a-HfO$_{2}$ (F coverage: 6.7 nm⁻²), tricarbonyl(2,3-dimethylbutadiene)ruthenium adsorbed, 1.19 nm² supercell; transition-state theory on HSE06-D3(BJ)//r2SCAN+rVV10 (remark: not checked against measurements; one patch of a glass that a learned potential made; the slab has a lower form); E$_{a}$(molecular desorption, 250 °C) in the Arrhenius rate law: 1.14 eV; log10 of the molecular desorption rate constant in s⁻¹ at 150 °C: 5.3; log10 of the molecular desorption rate constant in s⁻¹ at 250 °C: 7.9; log10 of the molecular desorption rate constant in s⁻¹ at 350 °C: 9.7; log10 of the molecular desorption rate constant in s⁻¹ at 450 °C: 10.9
clean (0001) surface of ruthenium, H2O adsorbed on a full inhibitor layer of 2,2,6,6-tetramethyl-3,5-heptanedione (enol) (bound by Hthd → C11H19O2* + ½ H2; 1.9 per nm²), 1.57 nm² supercell; transition-state theory on optB88-vdW//r2SCAN+rVV10 (remark: r2SCAN+rVV10 missed its lab check on layers' densities and losses; the reference surface relaxed to a lower form); E$_{a}$(molecular desorption, 250 °C) in the Arrhenius rate law: 1.13 eV; log10 of the molecular desorption rate constant in s⁻¹ at 150 °C: 3.5; log10 of the molecular desorption rate constant in s⁻¹ at 250 °C: 6.1; log10 of the molecular desorption rate constant in s⁻¹ at 350 °C: 7.8; log10 of the molecular desorption rate constant in s⁻¹ at 450 °C: 9.1
clean (110) surface of molybdenum, dicarbonyl(methylcyclopentadienyl)(nitrosyl)molybdenum adsorbed on a full inhibitor layer of aniline (bound by aniline → C6H6N* + ½ H2; 2.6 per nm²), 1.54 nm² supercell; transition-state theory on rev-vdW-DF2//r2SCAN+rVV10 (remark: not checked against measurements; with estimated vibrations); E$_{a}$(molecular desorption, 250 °C) in the Arrhenius rate law: 0.51 eV; log10 of the molecular desorption rate constant in s⁻¹ at 150 °C: 11.9; log10 of the molecular desorption rate constant in s⁻¹ at 250 °C: 13.0
W(110), with half a layer of O in threefold hollows (2×1), bis(ethylcyclopentadienyl)ruthenium adsorbed on a full inhibitor layer of (dimethylamino)trimethylsilane (bound by SiMe3(NMe2) → SiC3H9* + C2H6N*; 1.2 per nm²), 1.70 nm² cell; transition-state theory on r2SCAN+rVV10 (remark: not checked against measurements; with estimated vibrations); E$_{a}$(molecular desorption, 250 °C) in the Arrhenius rate law: 0.98 eV; log10 of the pre-exponential factor for molecular desorption in s⁻¹ at 250 °C: 18.2; log10 of the molecular desorption rate constant in s⁻¹ at 150 °C: 6.6; log10 of the molecular desorption rate constant in s⁻¹ at 250 °C: 8.8; log10 of the molecular desorption rate constant in s⁻¹ at 350 °C: 10.3
a-Si$_{2}$N$_{2}$O with NH$_{2}$, OH and NH surface densities of 1.7, 3.4 and 3.4 nm⁻², bis(ethylbenzene)molybdenum adsorbed, 1.18 nm² supercell; transition-state theory on optB88-vdW//r2SCAN+rVV10 (remark: not checked against measurements; one patch of a glass that a learned potential made; the slab has a lower form); E$_{a}$(molecular desorption, 250 °C) in the Arrhenius rate law: 1.01 eV; log10 of the molecular desorption rate constant in s⁻¹ at 150 °C: 5.9; log10 of the molecular desorption rate constant in s⁻¹ at 250 °C: 8.3; log10 of the molecular desorption rate constant in s⁻¹ at 350 °C: 9.8; log10 of the molecular desorption rate constant in s⁻¹ at 450 °C: 10.9
amorphous SiO2 with 4.1 OH per nm², tricarbonyl(trimethylenemethane)ruthenium adsorbed on a full inhibitor layer of (dimethylamino)dimethyl(octyl)silane (bound by SiMe2(nOct)(NMe2) + H* → SiC10H23* + C2H7N; 2.8 per nm²), less one molecule per cell,, 1.45 nm² cell; transition-state theory on optB88-vdW//r2SCAN+rVV10 (remark: not checked against measurements; one patch of a glass that a learned potential made; the reference layer relaxed to a lower form; the slab has a lower form; with estimated vibrations); E$_{a}$(molecular desorption, 250 °C) in the Arrhenius rate law: 0.84 eV; log10 of the molecular desorption rate constant in s⁻¹ at 150 °C: 7.6; log10 of the molecular desorption rate constant in s⁻¹ at 250 °C: 9.5; log10 of the molecular desorption rate constant in s⁻¹ at 350 °C: 10.8
clean (100) surface of copper, MoCl5 adsorbed on a full inhibitor layer of aniline (bound by aniline → C6H6N* + ½ H2; 3.9 per nm²), 1.01 nm² supercell; transition-state theory on optB88-vdW//r2SCAN+rVV10 (remark: not checked against measurements; it binds more strongly between the inhibitors; rates may be too high at low temperature; the adsorbed precursor is ionized, so this holds only at about one per cell; with estimated vibrations); E$_{a}$(molecular desorption, 400 °C) in the Arrhenius rate law: 1.11 eV; log10 of the molecular desorption rate constant in s⁻¹ at 250 °C: 6.2; log10 of the molecular desorption rate constant in s⁻¹ at 400 °C: 8.6; log10 of the molecular desorption rate constant in s⁻¹ at 550 °C: 10.1
bare TaN(100) (cubic, distorted), tetrakis(dimethylamido)hafnium adsorbed on a full inhibitor layer of 3-hexyne (bound by hexyne → C6H9* + ½ H2; 3.2 per nm²), less one molecule per cell,, 1.54 nm² supercell; transition-state theory on optB88-vdW//r2SCAN+rVV10 (remark: not checked against measurements; its electronic state is in doubt; the ideal slab's distortion is peculiar to this cell; with estimated vibrations); E$_{a}$(molecular desorption, 250 °C) in the Arrhenius rate law: 1.12 eV; log10 of the molecular desorption rate constant in s⁻¹ at 150 °C: 5.7; log10 of the molecular desorption rate constant in s⁻¹ at 250 °C: 8.3; log10 of the molecular desorption rate constant in s⁻¹ at 350 °C: 10.0
pristine TiN(100), MoO2Cl2 adsorbed on a full inhibitor layer of isopropanol (bound by iPrOH → C3H7O* + ½ H2; 5.0 per nm²), 1.78 nm² supercell; transition-state theory on r2SCAN+rVV10 (remark: not checked against measurements; its electronic state is in doubt; the adsorbed precursor is ionized, so this holds only at about one per cell; with estimated vibrations); E$_{a}$(molecular desorption, 400 °C) in the Arrhenius rate law: 0.78 eV; log10 of the pre-exponential factor for molecular desorption in s⁻¹ at 400 °C: 16.4; log10 of the molecular desorption rate constant in s⁻¹ at 250 °C: 8.8; log10 of the molecular desorption rate constant in s⁻¹ at 400 °C: 10.6; log10 of the molecular desorption rate constant in s⁻¹ at 550 °C: 11.6
hydroxylated monoclinic ZrO2(-111), with 4.5 bridging OH per nm², bis(acetylacetonato)dicarbonylruthenium adsorbed, 1.33 nm² cell; transition-state theory on HSE06-D3(BJ)//r2SCAN+rVV10 (remark: not checked against measurements; crowded by its periodic images; includes a rearrangement of the surface; the adsorbed molecule has a nearly broken bond); E$_{a}$(molecular desorption, 250 °C) in the Arrhenius rate law: 2.23 eV; log10 of the molecular desorption rate constant in s⁻¹ at 150 °C: -5.2; log10 of the molecular desorption rate constant in s⁻¹ at 250 °C: -0.1; log10 of the molecular desorption rate constant in s⁻¹ at 350 °C: 3.4; log10 of the molecular desorption rate constant in s⁻¹ at 450 °C: 5.8
pristine NiAl(110), butanethiol adsorbed, 0.92 nm² supercell; transition-state theory on r2SCAN+rVV10 (remark: not checked against measurements); E$_{a}$(molecular desorption, 250 °C) in the Arrhenius rate law: 0.87 eV; log10 of the pre-exponential factor for molecular desorption in s⁻¹ at 250 °C: 17.7; log10 of the molecular desorption rate constant in s⁻¹ at 150 °C: 7.3; log10 of the molecular desorption rate constant in s⁻¹ at 250 °C: 9.3; log10 of the molecular desorption rate constant in s⁻¹ at 350 °C: 10.6; log10 of the molecular desorption rate constant in s⁻¹ at 450 °C: 11.5
amorphous MoO$_{3}$ slab with a surface OH density of 4.1 per nm², modeling the native oxide on molybdenum, H2O adsorbed on a full inhibitor layer of bis(dimethylamino)dimethylsilane (bound by SiMe2(NMe2)2 + H* → SiC4H12N* + C2H7N; 2.0 per nm²), 1.46 nm² supercell; transition-state theory on optB88-vdW//r2SCAN+rVV10 (remark: r2SCAN+rVV10 missed its lab check on layers' densities and losses; one patch of a glass that a learned potential made); E$_{a}$(molecular desorption, 250 °C) in the Arrhenius rate law: 0.73 eV; log10 of the molecular desorption rate constant in s⁻¹ at 150 °C: 7.8; log10 of the molecular desorption rate constant in s⁻¹ at 250 °C: 9.5; log10 of the molecular desorption rate constant in s⁻¹ at 350 °C: 10.6; log10 of the molecular desorption rate constant in s⁻¹ at 450 °C: 11.4
a-Si$_{3}$N$_{4}$ with 4.3 NH$_{2}$/nm² and 4.3 NH/nm², tris(methylcyclopentadienyl)yttrium adsorbed, 1.16 nm² supercell; transition-state theory on r2SCAN+rVV10 (remark: not checked against measurements; one patch of a glass that a learned potential made; the reference surface relaxed to a lower form; the slab has a lower form); E$_{a}$(molecular desorption, 250 °C) in the Arrhenius rate law: 1.35 eV; log10 of the pre-exponential factor for molecular desorption in s⁻¹ at 250 °C: 19.4; log10 of the molecular desorption rate constant in s⁻¹ at 150 °C: 3.3; log10 of the molecular desorption rate constant in s⁻¹ at 250 °C: 6.4; log10 of the molecular desorption rate constant in s⁻¹ at 350 °C: 8.5; log10 of the molecular desorption rate constant in s⁻¹ at 450 °C: 10.0
native oxide of Co metal (wurtzite CoO(0001) model, 5.7 bridging OH groups per nm²), tetrakis(dimethylamido)hafnium adsorbed on a full inhibitor layer of 3-hexyne (bound by hexyne + H* → C6H11*; 2.8 per nm²), less one molecule per cell,, 1.40 nm² supercell; transition-state theory on rev-vdW-DF2//r2SCAN+rVV10 (remark: not checked against measurements; it binds more strongly between the inhibitors; rates may be too high at low temperature; this method nearly closes the oxide's gap; with estimated vibrations); E$_{a}$(molecular desorption, 250 °C) in the Arrhenius rate law: 0.67 eV; log10 of the molecular desorption rate constant in s⁻¹ at 150 °C: 11.0; log10 of the molecular desorption rate constant in s⁻¹ at 250 °C: 12.6
amorphous Al$_{2}$O$_{3}$ with 7.2×10¹⁴ OH/cm², H2O adsorbed on a full inhibitor layer of acetylacetone (enol) (bound by Hacac + OH* → C5H7O2* + H2O; 3.6 per nm²), 1.11 nm² supercell; transition-state theory on HSE06-D3(BJ)//r2SCAN+rVV10 (remark: r2SCAN+rVV10 missed its lab check on layers' densities and losses; one patch of a glass that a learned potential made; the slab has a lower form); E$_{a}$(molecular desorption, 250 °C) in the Arrhenius rate law: 0.69 eV; log10 of the molecular desorption rate constant in s⁻¹ at 150 °C: 8.0; log10 of the molecular desorption rate constant in s⁻¹ at 250 °C: 9.6; log10 of the molecular desorption rate constant in s⁻¹ at 350 °C: 10.6; log10 of the molecular desorption rate constant in s⁻¹ at 450 °C: 11.4
hydroxylated hexagonal La$_{2}$O$_{3}$(0001) slab with a surface OH concentration of 10.0 nm⁻², MoCl5 adsorbed on a full inhibitor layer of butanethiol (bound by BuSH + OH* → C4H9S* + H2O; 5.8 per nm²), less one molecule per cell,, 1.20 nm² supercell; transition-state theory on optB88-vdW//r2SCAN+rVV10 (remark: not checked against measurements; the slab has a lower form; the surface has many forms, and lower ones may exist; with estimated vibrations); E$_{a}$(molecular desorption, 400 °C) in the Arrhenius rate law: 0.89 eV; log10 of the molecular desorption rate constant in s⁻¹ at 250 °C: 7.9; log10 of the molecular desorption rate constant in s⁻¹ at 400 °C: 9.8; log10 of the molecular desorption rate constant in s⁻¹ at 550 °C: 11.0